Computed values

| crystal | case | functional | remark | result |
|---|---|---|---|---|
| hydroxylated monoclinic HfO2(-111), with 2.3 terminal OH and 2.3 bridging OH per nm², then modified (added HCl: 6.1 per nm²) | recoil ejection of HCl from the surface, kick along the outward normal to the group HCl as a whole, which has no covalent bonds to the surface and whose Cl is outermost, 1.31 nm² cell at 0 K | HSE06 on r2SCAN geometries | not checked against measurements | frozen-atom removal energy (to take neutral HCl far away with every atom frozen) 0.27 eV |
| O-modified Al(110) (4.4 O nm⁻² added to the bare surface) | recoil ejection of O from the surface, primary knock-on atom O in the topmost position, 2 O–Al bonds to the slab, directed along the normal toward vacuum, 0.90 nm² cell, 0 K | RPBE on r2SCAN geometries | the same calculation in r2SCAN missed its lab check on differences between elements' cohesive energies | frozen-atom removal energy (to take neutral O far away with every atom frozen) 8.00 eV |
| hydroxylated α-Al2O3(0001), with 15.3 bridging OH per nm², then modified (OH replaced by Br: 0.7 per nm²) | recoil ejection of Br from the surface, outward normal impulse on an outermost bromine atom bound to 1 surface aluminum atom, 1.37 nm² simulation cell at 0 K | r2SCAN | not checked against measurements | frozen-atom removal energy (to take neutral Br far away with every atom frozen) 4.86 eV |
| bare p(2×2) buckled-dimer (100) surface of germanium modified by adding 3.1 oxygen atoms per square nanometer | recoil ejection of Ge from the surface, kick along the outward normal to the Ge atom, which has 1 Ge-Ge and 3 Ge-O bonds to the surface and is outermost, 1.28 nm² cell at 0 K | PBEsol on r2SCAN geometries | the same calculation in r2SCAN missed its lab check on differences between elements' cohesive energies | frozen-atom removal energy (to take neutral Ge far away with every atom frozen) 7.34 eV |
| H-terminated Si(111) (one H per surface Si) after addition of 1.7 HF per nm² | recoil ejection of F from the surface, F atom 0.10 Å below the topmost atom, with 1 F-Si bond to the surface, recoil along the outward surface normal, 1.15 nm² cell, 0 K | PBEsol on r2SCAN geometries | the same calculation in r2SCAN missed its lab check on differences between elements' cohesive energies | frozen-atom removal energy (to take neutral F far away with every atom frozen) 6.90 eV |
| 4H-SiC(0001), with one OH on each top Si atom | recoil ejection of H from the surface, outward normal impulse on an outermost hydrogen atom bound to 1 surface oxygen atom, 0.98 nm² simulation cell at 0 K | HSE06 on r2SCAN geometries | not checked against measurements | frozen-atom removal energy (to take neutral H far away with every atom frozen) 5.43 eV |
| initially bare Cu(111), then modified (added I: 4.6 per nm²) | recoil ejection of CuI from the surface, kick along the outward normal to the group CuI as a whole with ligands that it shared with its neighbours, which has 9 Cu-Cu and 2 I-Cu bonds to the surface and whose Cu lies 2.22 Å below the highest atom, 0.66 nm² cell at 0 K | r2SCAN+rVV10 on r2SCAN geometries | the same calculation in r2SCAN missed its lab check on differences between elements' cohesive energies | frozen-atom removal energy (to take neutral CuI far away with every atom frozen) 5.27 eV |
| bare β-Si3N4(10-10) | recoil ejection of Si from the surface, kick along the outward normal to the Si atom, which has 3 Si-N bonds to the surface and lies 0.08 Å below the highest atom, 1.32 nm² cell at 0 K | HSE06 on r2SCAN geometries | not checked against measurements | frozen-atom removal energy (to take neutral Si far away with every atom frozen) 13.97 eV |
| GaAs(100)-(2×2), ending in As-S pairs | recoil ejection of S from the surface, outward normal recoil of S (2 S-Ga, 1 S-As surface bonds, depth 0.35 Å below the top atom), cell area 1.28 nm², 0 K | r2SCAN | not checked against measurements | frozen-atom removal energy (to take neutral S far away with every atom frozen) 5.91 eV |
| clean TiN(100) surface after addition of 11.2 Cl/nm² | recoil ejection of TiCl from the surface, outward-normal kick to the whole TiCl group, 1 Ti-N and 4 Ti-Cl bonds to the surface, Ti 2.28 Å below the highest atom, 0.71 nm² cell, 0 K | PBEsol on r2SCAN geometries | not checked against measurements | frozen-atom removal energy (to take neutral TiCl far away with every atom frozen) 9.21 eV |
| monolayer of MoS2, then modified (added O: 5.7 per nm²) | recoil ejection of SO2 from the surface, kick along the outward normal to the group SO2 as a whole, which has 2 S-O and 1 S-Mo bonds to the surface and whose S lies 1.18 Å below the highest atom, 1.40 nm² cell at 0 K | r2SCAN | not checked against measurements | frozen-atom removal energy (to take neutral SO2 far away with every atom frozen) 5.23 eV |
| rearranged form of fluorinated wurtzite ZnO(10-10), with F | recoil ejection of O from the surface, O bound to the surface by 3 O-Zn bonds and 1.73 Å lower than the top atom of the slab, kicked 50° off the outward normal along a random unobstructed azimuth, 1.34 nm² lateral cell, 0 K | RPBE on r2SCAN geometries | not checked against measurements | frozen-atom removal energy (to take neutral O far away with every atom frozen) 5.89 eV |
| initially bare Ru(0001), then modified (added O: 1.3 per nm²) | recoil ejection of Ru from the surface, kick along the outward normal to the Ru atom, which has 9 Ru-Ru and 1 Ru-O bonds to the surface and lies 1.09 Å below the highest atom, 0.76 nm² cell at 0 K | r2SCAN | this method missed its lab check on differences between elements' cohesive energies | frozen-atom removal energy (to take neutral Ru far away with every atom frozen) 8.38 eV |
| initially bare amorphous InGaZnO4, then modified (added HCl: 6.0 per nm²) | recoil ejection of H2O from the surface, kick along the outward normal to the group H2O as a whole, which has 1 O-Ga bond to the surface and whose O lies 1.87 Å below the highest atom, 1.16 nm² cell at 0 K | PBEsol on r2SCAN geometries | not checked against measurements; a learned potential made the glass | frozen-atom removal energy (to take neutral H2O far away with every atom frozen) 2.69 eV |
| pristine rutile SnO₂(110) | recoil ejection of O from the surface, θ = 50° from the outward normal, φ random over open azimuths, highest atom O with 2 O-Sn surface bonds, 1.29 nm² cell, T = 0 K | RPBE on r2SCAN geometries | not checked against measurements; not converged with the k-mesh | frozen-atom removal energy (to take neutral O far away with every atom frozen) 4.88 eV |
| initially bare Mo(110), then modified (added N: 7.2 per nm²) | recoil ejection of MoN from the surface, kick along the outward normal to the group MoN as a whole with ligands that it shared with its neighbours, which has 10 Mo-Mo, 1 Mo-N and 2 N-Mo bonds to the surface and whose Mo lies 1.01 Å below the highest atom, 0.84 nm² cell at 0 K | RPBE on r2SCAN geometries | the same calculation in r2SCAN missed its lab check on differences between elements' cohesive energies | frozen-atom removal energy (to take neutral MoN far away with every atom frozen) 10.40 eV |